{"formula": "Ti-Nb-Cu compound TiNbCu₄", "sg": "Amm2", "case": "+0.5% biaxial strain in the (001) plane", "xc": "DFT-PBEsol", "N(E) within ~0.2 eV of EF [states/eV per atom]": 0.637, "total energy per atom referenced to zero strain [meV atom⁻¹]": 0.337, "average in-plane normal stress (+ tensile, − compressive) [GPa]": 0.935}
{"formula": "TaNb₃Si₃Ge", "sg": "Pm", "xc": "DFT-PBEsol", "N(E) within ~0.2 eV of EF [states/eV per atom]": 0.446}
{"formula": "Hg₃SnSe₂Te₂", "sg": "Pmmm", "xc": "DFT (LDA)", "N(E) within ~0.2 eV of EF [states/eV per atom]": 0.325}
{"formula": "Co4HfZrSi4", "sg": "Cmmm", "case": "+3.6% shear strain between [010] and [100]", "xc": "DFT-PBEsol", "N(E) within ~0.2 eV of EF [states/eV per atom]": 0.522, "total energy per atom referenced to zero strain [meV atom⁻¹]": 6.511, "σ_shear [GPa]": 4.416}
{"formula": "manganese selenide", "case": "sheet, on the lattice of FeSe", "xc": "DFT-PBE", "remark": "doubtful", "N(E) within ~0.2 eV of EF [states/eV per atom]": 0.523, "spin polarization ratio near the Fermi energy [%]": 2.67}
{"formula": "Ag-In compound AgIn", "sg": "Imma", "xc": "DFT (LDA)", "N(E) within ~0.2 eV of EF [states/eV per atom]": 0.325, "average vF [10⁵ m/s]": 10.56}
{"formula": "4H-silver", "sg": "P6₃/mmc", "xc": "DFT-r2SCAN", "N(E) within ~0.2 eV of EF [states/eV per atom]": 0.259, "average vF [10⁵ m/s]": 14.37}
{"formula": "cerium tritelluride", "case": "sheet, -2% biaxial strain in its plane", "xc": "DFT-PBE", "remark": "doubtful", "N(E) within ~0.2 eV of EF [states/eV per atom]": 1.596, "spin polarization ratio near the Fermi energy [%]": 82.20}
{"formula": "gallium antimonide", "sg": "P4/mmm", "xc": "DFT-PBEsol", "N(E) within ~0.2 eV of EF [states/eV per atom]": 0.522, "average vF [10⁵ m/s]": 9.740}
{"formula": "Pd-Hf compound PdHf₂", "sg": "Fm3̄m", "xc": "DFT-PBEsol", "N(E) within ~0.2 eV of EF [states/eV per atom]": 1.410, "average vF [10⁵ m/s]": 3.079}
{"formula": "Mn-Fe-Pt-Ni compound MnFePt₂Ni₄", "sg": "C2/m", "case": "+2.25% uniaxial strain along [001], other dimensions held", "xc": "RPBE", "N(E) within ~0.2 eV of EF [states/eV per atom]": 0.719, "spin polarization ratio near the Fermi energy [%]": -45.30, "largest on-site spin moment [Bohr magnetons]": 3.517}
{"formula": "Ga-Al-Bi compound GaAlBi₂", "sg": "P3m1", "case": "+3% biaxial strain in the (0001) plane", "xc": "WC", "N(E) within ~0.2 eV of EF [states/eV per atom]": 0.065}